{"compound": "intermetallic ZrNiRhAl", "space_group": "F-43m", "method": "DFT (r2SCAN)", "Im ε_inter at ħω = 3 eV": 18, "Im ε_inter at ħω = 5 eV": 13}